First-principles data

| Crystal | Symmetry | Case | Theory | Remark | Result |
|---|---|---|---|---|---|
| low-density amorphous InGaZnO4 (4.75 g/cm³) | - | Ga atom (bonded to 4 O; 3.86 Å from the defect) at interstitial H (charge +1; as a hydroxyl; nearest metals In at 2.8 Å, In at 2.8 Å, Ga at 2.8 Å, In at 2.9 Å and Ga at 2.9 Å) | LAK on r2SCAN geometries | such values missed their lab check; a learned potential made the glass; the sign means little, as η is near 1 | ⁷¹Ga quadrupole coupling constant (C_Q) 16.6 MHz |
| TMA adsorbed on Si(100)-(2×1) with one F on each dimer atom | - | coverage 0.85 per nm², intact | HSE06-D3//r2SCAN+rVV10 | not checked against measurements; at best metastable, as a reacted form is lower in r2SCAN+rVV10 | Ead with ½ E(Al2Me6) as the gas-phase reference -0.08 eV |
| freestanding Hf0.5Zr0.5O2 membrane with (-101) faces and 8 cation layers, derived from the monoclinic P21/c polymorph | - | Hf and Zr in alternate planes, in-plane lattice relaxed, with areas as cut, bare | r2SCAN on r2SCAN+rVV10 geometries | not checked against measurements | surface energy per unit area (mean of both faces) 1.48 J/m^2; energy above the bulk monoclinic (P21/c) polymorph 404.7 meV per cation; unsigned vacuum potential jump ΔV_vac between opposite faces 0.00 eV |
| α-quartz silicon(IV) oxide | - | P_Si-P_Si pair, charge +1, spin 1/2, about C1 symmetry, nucleus: O with 1 P at 1.55 Å and 1 Si at 1.67 Å, 4.24 Å from the atom with the most spin | PBEsol on HSE06 geometries | this charge is never the stable one | isotropic ¹⁷O hyperfine constant A_iso -6.98 MHz; ¹⁷O axial hyperfine parameter b with A∥ = a + 2b -3.44 MHz; ¹⁷O CQ -6.57 MHz; net spin within the atom's Voronoi cell 0.019 electrons |
| 4H-SiC | P63mc | Os on Si's site, on the hexagonal site of Si, net spin 0 μB at charge 0 and 1 μB at charge -1 | HSE06 | - | E(-/0) - E_VBM 2.81 eV; E_CBM - E(-/0) 0.34 eV |
| bare (0001) face of ruthenium | - | HfCl4 adsorbed on a full inhibitor layer of trimethoxy(propyl)silane (bound by Si(nPr)(OMe)3 → SiC6H15O3* + ½ H2; 1.9 per nm²), 1.57 nm² cell | r2SCAN+rVV10 | - | smallest separation between an Hf atom of the molecule and an O atom of an inhibitor 2.24 angstrom; z-position of the precursor Hf relative to the top heavy atom of the undisturbed layer 0.5 angstrom; adsorbate net charge from Bader analysis -0.12 e |
| one Ir adatom on free-standing monolayer 1T-PtSe2 with one Pt vacancy | - | - | rev-vdW-DF2 on r2SCAN+rVV10 geometries | the same calculation in r2SCAN+rVV10 missed its lab check; the highest hop lies on one face, not in the crossing | ETS (through-sheet penetration, free atom = 0) -5.83 eV; transition-state energy of through-layer migration, adatom on the pristine layer as reference -1.70 eV |
| N2/m-ZrO2(-111) (clean surface) | - | coverage 0.75 per nm², intact | HSE06-D3//r2SCAN+rVV10 | - | adsorption energy E_ads (negative = exothermic) -0.35 eV |
| Ag solute at the Cu Σ5(310)[001] STGB (fcc) | - | 1.24 solute atoms per nm² | RPBE | the same calculation in r2SCAN missed its lab check | energy change on moving the solute from its most stable bulk Cu site to the most stable segregation site (negative if bound) -0.66 eV |
| m-hafnium(IV) oxide | - | N_i-Sn_Hf pair, charge +3, atom: Sn with 6 O at 1.96 to 2.34 Å and 1 N at 2.29 Å, part of the defect | r2SCAN ΔSCF | such values missed their lab check, which had only other elements | Sn 3d BE shift referenced to the tin-on-hafnium defect with charge 0 0.69 eV; Sn 3d initial-state CLS vs. Sn_Hf (q = 0) 0.76 eV; final-state screening term in ΔEB(Sn 3d) relative to Sn_Hf(q = 0) -0.07 eV |
| adsorbate-free Mo (110) facet | - | surface Mo atom (bonded to H and 10 Mo, and to Ta of the adsorbate; 0.1 Å above the adsorbate-free surface's top heavy atom) beside intact adsorbed Ta(NMe2)5, coverage 0.89 per nm² | r2SCAN+rVV10 | partly dissociated, with a bond stretched by over 18%; at best metastable, as a reacted form is lower | bonded Mo–H distance 2.05 angstrom; d_min(Mo–Mo) 2.65 angstrom; d_max(Mo–Mo) 3.20 angstrom; substrate–adsorbate bond distance d(Mo–Ta) 3.41 angstrom |
| Si(ads) on TaSi2(10-12) with Si termination | - | 1.53 nm² cell | rev-vdW-DF2 | not checked against measurements; the surface itself rearranges | average formation energy per adsorbate with respect to SiH4 and H2 gases, 11.8 adsorbates/nm² -0.20 eV |
| CH2NH2* → CH2NH* + H* on the Mo/Si-terminated (110) surface of tetragonal MoSi2 | - | - | r2SCAN+rVV10//rev-vdW-DF2 | the same calculation in rev-vdW-DF2 missed its lab check | forward barrier Ea,fwd, referenced to the adsorbed reactant 1.01 eV |
| Ge(111) with a full layer of Cl, one on each top Ge atom | - | etch step Cl2(g) → Cl (near the surface, with no covalent bond to it) + Cl (on its neighbour Ge), with the surface's Ge-Ge parted (the first reaction of Cl2 near the Ge-Ge back bond of (*Ge)3GeCl), 1.25 nm² cell | rev-vdW-DF2//r2SCAN+rVV10 | not checked against measurements; its electronic state is in doubt | energy change from the separated reactants to the product 0.97 eV |
| sapphire (aluminum(III) oxide) | - | P_Al center, charge +2, no free-carrier scattering, 1e20 defects/cm³, averaged over directions | r2SCAN + T-matrix and Boltzmann transport | this method missed its lab check on dopants that give free carriers; the defect's scattering is probably a little low | lattice contribution to thermal conductivity at 300 K including boundary scattering with Lb = 20 nm 11.7 W/m-K; lattice contribution to thermal conductivity at 300 K including boundary scattering with Lb = 100 nm 19.6 W/m-K; lattice contribution to thermal conductivity at 300 K including boundary scattering with Lb = 1000 nm 29.4 W/m-K |